DFT results

compound	case	method	remark	quadrupole coupling C_Q of ⁶⁷Zn [MHz]
low-density amorphous InGaZnO₄ (5.53 g/cm³)	Zn atom (bonded to 5 O at 1.92 to 2.35 Å), quenched sample no. 3, free of defects	r²SCAN with semicore states	such values missed their lab check; a learned potential made the glass	15.7